Computed values

Within HSE06 on r2SCAN geometries, an O atom (bonded to 4 Ga; 2.89 Å from the defect) at an O vacancy holding one H (charge +1; as H on metal; the missing O was bonded to 3 Ga; nearest metals Ga at 1.8 Å, Ga at 2.3 Å, Ga at 2.8 Å, Ga at 3.0 Å and Ga at 3.1 Å) in a-In–Ga–Zn–O with cation ratio In:Ga:Zn = 1:4:1 (remark: such values missed their lab check; a learned potential made the glass) is found to have a ¹⁷O NMR quadrupolar coupling parameter C_Q of 2.82 MHz.
An O atom (bonded to 2 In and 2 Zn; 3.22 Å from the defect) at interstitial H (charge +1; as a hydroxyl; nearest metals Ga at 2.4 Å, In at 2.7 Å, Ga at 2.8 Å, Zn at 2.9 Å and In at 3.5 Å) in low-density amorphous InGaZnO4 (5.53 g/cm³) was studied in LAK on r2SCAN geometries (remark: such values missed their lab check; a learned potential made the glass; the sign means little, as η is near 1), where its ¹⁷O NMR quadrupolar coupling parameter C_Q equals -2.63 MHz.
An O atom (bonded to 1 Ga and 2 Zn; 2.59 Å from the defect) at interstitial H (charge -1; as a hydroxyl; nearest metals Ga at 2.3 Å, Zn at 2.6 Å, Ga at 2.7 Å, Zn at 2.9 Å and Zn at 3.3 Å) in amorphous In-Ga-Zn oxide (In:Ga:Zn = 1:3:2) was studied in HSE06 on r2SCAN geometries (remark: such values missed their lab check; a learned potential made the glass; metals trap two of the electrons, and in HSE06 such forms are almost never as stable as charge +1), where its ¹⁷O NMR quadrupolar coupling parameter C_Q equals 5.17 MHz.
Within LAK on r2SCAN geometries, an O atom (of a hydroxyl; neighbours Zn at 2.05 Å (which has 4 O), In at 2.10 Å (6 O), In at 2.54 Å (6 O); H at 0.971 Å; 0.97 Å from the defect) at interstitial H (charge +1; as a hydroxyl; nearest metals Zn at 2.2 Å, Zn at 2.5 Å, In at 2.6 Å, In at 2.7 Å and Ga at 2.9 Å) in a-In–Ga–Zn–O with cation ratio In:Ga:Zn = 5:1:6 (remark: such values missed their lab check; a learned potential made the glass) is found to have a ¹⁷O NMR quadrupolar coupling parameter C_Q of -6.61 MHz and an EFG asymmetry parameter η of 0.28.
An O atom (bonded to 2 In and 2 Ga; to 3 In and 1 Ga without the defect; 3.49 Å from the defect) at interstitial H (charge +1; as a hydroxyl; nearest metals Ga at 2.4 Å, In at 2.4 Å, Ga at 2.6 Å, Ga at 2.6 Å and In at 2.8 Å) in amorphous indium gallium oxide with an atomic In:Ga ratio of 2:1 was studied in LAK on r2SCAN geometries (remark: such values missed their lab check; a learned potential made the glass; includes a lasting rearrangement of the glass), where its ¹⁷O NMR quadrupolar coupling parameter C_Q equals -1.71 MHz.
Within r2SCAN with semicore states, an O atom (bonded to 2 In and 1 Ga at 1.82 to 2.28 Å) in amorphous In-Ga-Zn oxide (In:Ga:Zn = 10:1:1) (defect-free, quenched sample 1) (remark: such values missed their lab check; a learned potential made the glass) is found to have a ¹⁷O NMR quadrupolar coupling parameter C_Q of -4.61 MHz.
An O atom (bonded to 2 In and 2 Zn; 3.07 Å from the defect) at an O vacancy (charge 0; the missing O was bonded to 2 In and 2 Zn; nearest metals Zn at 1.8 Å, In at 1.9 Å, Zn at 2.2 Å, In at 2.5 Å and In at 2.9 Å) in amorphous In-Ga-Zn oxide (In:Ga:Zn = 2:1:2) was studied in LAK on r2SCAN geometries (remark: such values missed their lab check; a learned potential made the glass; it may ionize in a larger cell), where its ¹⁷O NMR quadrupolar coupling parameter C_Q equals 2.89 MHz.
Within HSE06 on r2SCAN geometries, an O atom (bonded to 3 Ga; 3.11 Å from the defect) at interstitial H (charge -1; as a hydroxyl; nearest metals Ga at 2.4 Å, Ga at 2.6 Å, Ga at 2.6 Å, Ga at 2.8 Å and Zn at 2.8 Å) in amorphous gallium zinc oxide with an atomic Ga:Zn ratio of 5:1 (remark: such values missed their lab check; a learned potential made the glass; it may ionize in a larger cell; metals trap two of the electrons, and in HSE06 such forms are almost never as stable as charge +1; includes a lasting rearrangement of the glass) is found to have a ¹⁷O NMR quadrupolar coupling parameter C_Q of 5.44 MHz.
Within r²SCAN, an O atom (bonded to 4 Zn; 3.08 Å from the defect) at an O vacancy holding one H (charge +1; as H on metal; the missing O was bonded to 1 Ga and 3 Zn; nearest metals Zn at 1.8 Å, Zn at 1.9 Å, Zn at 2.3 Å, Ga at 2.8 Å and Zn at 3.3 Å) in amorphous In-Ga-Zn oxide (In:Ga:Zn = 1:3:6) (remark: such values missed their lab check; a learned potential made the glass; the sign means little, as η is near 1) is found to have a ¹⁷O NMR quadrupolar coupling parameter C_Q of 2.15 MHz and an EFG asymmetry parameter η of 0.97.
An O atom (bonded to 3 In; 2.32 Å from the defect) at interstitial H (charge +1; as a hydroxyl; nearest metals In at 2.8 Å, Ga at 2.9 Å, In at 2.9 Å, In at 3.1 Å and In at 3.1 Å) in amorphous indium gallium oxide with an atomic In:Ga ratio of 3:1 was studied in HSE06 on r2SCAN geometries (remark: such values missed their lab check; a learned potential made the glass; includes a lasting rearrangement of the glass), where its ¹⁷O NMR quadrupolar coupling parameter C_Q equals 5.42 MHz.
Within LAK on r2SCAN geometries, an O atom (bonded to 2 In and 2 Zn; 3.91 Å from the defect) at an O vacancy holding one H (charge +1; as H on metal; the missing O was bonded to 2 In and 1 Ga; nearest metals In at 2.1 Å, In at 2.4 Å, Zn at 2.6 Å, Ga at 2.7 Å and Zn at 3.1 Å) in amorphous In-Ga-Zn oxide (In:Ga:Zn = 2:1:1) (remark: such values missed their lab check; a learned potential made the glass) is found to have a ¹⁷O NMR quadrupolar coupling parameter C_Q of -3.62 MHz.
Within r²SCAN, an O atom (bonded to 1 In and 3 Zn; 2.84 Å from the defect) at an O vacancy (charge +2; the missing O was bonded to 2 In and 2 Zn; nearest metals Zn at 2.4 Å, In at 2.4 Å, In at 2.4 Å, Zn at 2.9 Å and Zn at 3.4 Å) in a-In–Ga–Zn–O with cation ratio In:Ga:Zn = 1:1:4 (remark: such values missed their lab check; a learned potential made the glass; the sign means little, as η is near 1) is found to have a ¹⁷O NMR quadrupolar coupling parameter C_Q of 3.27 MHz and an EFG asymmetry parameter η of 0.91.
Within r²SCAN, an O atom (bonded to 4 In at 2.16 to 2.34 Å) in amorphous indium zinc oxide with an atomic In:Zn ratio of 5:1 (quenched sample no. 1, free of defects) (remark: such values missed their lab check; a learned potential made the glass) is found to have a ¹⁷O NMR quadrupolar coupling parameter C_Q of 1.02 MHz and an EFG asymmetry parameter η of 0.85.
An O atom (bonded to 2 In and 2 Zn; 2.92 Å from the defect) at interstitial H (charge +1; as a hydroxyl; nearest metals Zn at 2.4 Å, In at 2.5 Å, Zn at 2.6 Å, In at 2.6 Å and In at 2.7 Å) in amorphous indium zinc oxide with an atomic In:Zn ratio of 1:1 was studied in HSE06 on r2SCAN geometries (remark: such values missed their lab check; a learned potential made the glass), where its ¹⁷O NMR quadrupolar coupling parameter C_Q equals 2.69 MHz.
Within LAK on r2SCAN geometries, an O atom (bonded to 3 Ga; 2.65 Å from the defect) at interstitial H (charge -1; as H on metal; nearest metals Ga at 1.5 Å, Ga at 2.8 Å, Ga at 3.1 Å, Ga at 3.3 Å and In at 3.4 Å) in amorphous indium gallium oxide with an atomic In:Ga ratio of 1:5 (remark: such values missed their lab check; a learned potential made the glass; usually not the lowest form at this charge) is found to have a ¹⁷O NMR quadrupolar coupling parameter C_Q of 5.14 MHz.
Within HSE06 on r2SCAN geometries, an O atom (bonded to 4 In; 3.01 Å from the defect) at an O vacancy (charge 0; the missing O was bonded to 2 In, 1 Ga and 1 Zn; nearest metals In at 1.4 Å, Ga at 1.7 Å, Zn at 2.5 Å, In at 2.5 Å and In at 3.7 Å) in a-In–Ga–Zn–O with cation ratio In:Ga:Zn = 3:1:1 (remark: such values missed their lab check; a learned potential made the glass) is found to have a ¹⁷O NMR quadrupolar coupling parameter C_Q of -1.68 MHz.